r2SCAN gives Al on Si's site next to C on Si's site in alpha-quartz SiO2 in P3221 (charge -1, atom: O with 1 C at 1.32 Å and 1 Al at 1.77 Å, 1.3 Å from the defect) a ground-state Bader charge of O of -1.39 e and a shift in the QTAIM atomic charge of O from its value in the defect-free crystal of 0.23 e.